{"compound": "tetragonal Al4 Ga1 N5", "space_group": "I-4, #82", "system": "under 5 GPa pressure", "method": "RS-DDH", "theoretical VBM–CBM gap [eV]": 5.05}
{"compound": "tetragonal Ca1 Cu1 Ni1 Si2", "space_group": "I-4m2, #119", "method": "PBEsol+DMFT", "max. long-lived d moment (PM state) [μ_B]": 0.064, "maximum instantaneous local moment of a d shell [μ_B]": 0.962, "effective mass enhancement": 1.110}